crystal & symmetry & system & method & electronic DOS in a window of about ±0.4 eV centered on the Fermi energy [states/eV per atom] \\
\hline
hexagonal ZrMoN$_2$ & P$\bar{6}$m2 & N-site S (S$_\text{N}$) (next to 3 Mo and 2 Zr), sublattice concentration 1/16 & HSE06 hybrid DFT & 0.299 \\
CaAuBi2 & P4/nmm & - & r2SCAN meta-GGA & 0.518 \\